Calculated properties

Within transition-state theory on HSE06-D3(BJ)//r2SCAN+rVV10, the reaction Ru(tmm)(CO)3 → Ru(tmm)(CO)2* + CO (Ru(tmm)(CO)3 = tricarbonyl(trimethylenemethane)ruthenium) at a full inhibitor layer of bis(dimethylamino)dimethylsilane (bound by SiMe2(NMe2)2 + H* → SiC4H12N* + C2H7N; 1.7 per nm²) on amorphous HfO2 with 6.7 OH per nm² (1.19 nm² cell, gas at 10 Pa) (remark: not checked against measurements; one patch of a glass that a learned potential made; with estimated vibrations) is found to have a log10 of the net rate per site in s⁻¹ at 150 °C, for this reaction in the absence of competing ones of -17.7, a log10 of the net rate per site in s⁻¹ at 250 °C, for this reaction in the absence of competing ones of -14.4 and a log10 of the net rate per site in s⁻¹ at 350 °C, for this reaction in the absence of competing ones of -12.2. Within r2SCAN, Sn on Si's site in beta-Si3N4 [P63/m] (in its lowest form at each charge) (remark: not checked against measurements) is found to have a (0/2-) level relative to the valence band maximum of 3.54 eV, a rate of change with pressure of E_T − E_V for the (0/-2) level of -4 meV/GPa and a pressure derivative of the (0/-2) level depth below the conduction-band minimum of 18 meV/GPa. The Ir_In defect in ZnInGaO4 [R3m, No. 160] was studied in DD-RSH-CAM, where its zero-phonon transition energy for electron capture by the q = +2 defect equals 2.70 eV, its Franck–Condon relaxation energy on electron trapping by the +2 charge state equals 0.93 eV, its mean phonon energy ħω for electron capture at q = +2 equals 74 meV, its lower limit on the Huang–Rhys factor for electron capture by a center of charge +2 equals 12.7, its classical barrier height E_b for radiationless electron capture at defect charge +2 equals 0.83 eV and its emission maximum assuming radiative electron capture by a center of charge +2 equals 1.76 eV. CH3CH(CH3)OH(ads) → CH3C(CH3)OH(ads) + H(ads) on Rh(111) at a CO precoverage of 9.9 nm⁻² (slab area 1.01 × 10⁻¹⁴ cm² per cell) was studied in harmonic transition-state theory on RPBE//rev-vdW-DF2 (remark: the barrier may be too low, as DFT didn't follow the whole path; may be too fast, as any rise to the separated fragments isn't counted; the reactant is unbound in this method, so this means little), where its log10 of the forward rate constant in s⁻¹ at 200 °C equals 4.0, its log10 of the forward rate constant in s⁻¹ at 300 °C equals 5.6 and its log10 of the forward rate constant in s⁻¹ at 400 °C equals 6.7. Within r2SCAN+rVV10, the reaction HfCp2Me2 → Hf(C5H5)2Me* + Me* (HfCp2Me2 = bis(cyclopentadienyl)dimethylhafnium) at a full inhibitor layer of ethanol (bound by EtOH → C2H5O* + ½ H2; 6.7 per nm²), less one molecule per cell, on bare W(110) (1.48 nm² cell) (remark: not checked against measurements; an unconfirmed saddle; the reference layer relaxed to a lower form) is found to have an E_TS − E(separated reactants) of 1.73 eV, an activation energy from the adsorbed state of 2.43 eV and an inhibitor-induced shift in transition-state energy (inhibited minus uninhibited surface, each at its best site) of 4.14 eV. Within r2SCAN, a Ga atom (bonded to 4 O; to 5 O without the defect; 2.37 Å from the defect) at an O vacancy (charge 0; the missing O was bonded to 3 In and 1 Ga; nearest metals In at 1.5 Å, In at 1.9 Å, Ga at 2.4 Å, In at 2.8 Å and Zn at 3.2 Å) in amorphous InGaZnO_x (In/Ga/Zn molar ratio 2/1/1) (remark: such values missed their lab check; a learned potential made the glass; includes a lasting rearrangement of the glass) is found to have a C_Q(⁷¹Ga) of 18.8 MHz and an EFG asymmetry parameter η of 0.20. Within r2SCAN with semicore states, an O atom (bonded to 3 Ga at 1.83 to 2.08 Å) in In-Ga-O in the amorphous phase (In:Ga at. ratio 1:2) (quenched structure 2, no defects) (remark: such values missed their lab check; a learned potential made the glass) is found to have an electric quadrupole coupling constant C_Q of the O-17 nucleus of 4.00 MHz. Within HSE06 ΔSCF on r2SCAN+rVV10 geometries, a C atom (bonded to 3 H and Si; C-Si 1.84 Å) of intact adsorbed SiMe2(NMe2)2 on dried a-SiO2 slab with a free OH coverage of 1.4 nm⁻² and strained Si exposed at the surface (at a coverage of 0.69/nm²) (remark: its lab check passed, but had no case like this; one small patch, and a learned potential made the glass; the surface is metastable, as it has a lower form) is found to have a C 1s binding energy (referenced to the vacuum level of the adsorbate-free surface, calibrated to one measured line) of 290.29 eV.